Simulation summary

hybrid DFT (HSE06) run on Mo₄GaS₈ [F4̄3m, #216], Mo-site W, 6.25% W substitution (remark: doubtful: the cells may differ in a second way, such as a distortion that only some of them made, so their differences needn't come from the stated change) finished: average DOS within approximately ±0.4 eV of the Fermi level = 0.066 states/eV per atom, degree of spin polarisation around EF = -27.56 %
rev-vdW-DF2 run on Ir₂Cu₃Al₅ [C2/m, #12], neutral Ir interstitial, 30 atoms per supercell finished: average DOS within approximately ±0.4 eV of the Fermi level = 0.327 states/eV per atom